Computed values

3C-SiC in F-43m, interstitial N, 3C polytype, charge +2, spin 1/2, about C2v symmetry, nucleus: C with 4 Si at 1.84 to 1.90 Å, 3.66 Å from the atom with the most spin, mean of 4 alike; DD-PBE0 on HSE06 geometries; ¹³C Fermi contact term a 6.61 MHz; ¹³C anisotropic hyperfine parameter b (A∥ = a + 2b) 2.78 MHz; spin density integrated over the atom's Voronoi cell 0.023 electrons